First-principles data

* elemental silicon (Si), substitutional selenium atom paired with a substitutional zinc atom, charge +1, spin 1/2, about Cs symmetry, nucleus: Si with 1 Zn at 2.33 Å and 3 Si at 2.33 to 2.34 Å, 4.0 Å from the atom with the most spin: PBEsol on HSE06 geometries (remark: probably depends on the cell's size; rough, as it's sensitive to the k-mesh; the isotropic part lacks core polarization) isotropic ²⁹Si hyperfine coupling a 5.09 MHz, axial ²⁹Si hyperfine coupling b (A∥ = a + 2b) -1.30 MHz
* beta-trisilicon tetranitride, substitutional niobium on the silicon site, charge 0, spin 1/2, about Cs symmetry, nucleus: Si with 4 N at 1.71 to 1.76 Å, 3.0 Å from the atom with the most spin, mean of 2 alike: HSE06 (remark: the isotropic part lacks core polarization) isotropic ²⁹Si hyperfine coupling a -16.5 MHz, axial ²⁹Si hyperfine coupling b (A∥ = a + 2b) 0.50 MHz
* 4H-carborundum, ruthenium interstitial defect, 4H polytype, charge -1, spin 1/2, about C1 symmetry, nucleus: Si with 4 C at 1.76 to 1.90 Å, 3.81 Å from the atom with the most spin: HSE06 (remark: the isotropic part lacks core polarization) isotropic ²⁹Si hyperfine coupling a -32.5 MHz, axial ²⁹Si hyperfine coupling b (A∥ = a + 2b) -1.99 MHz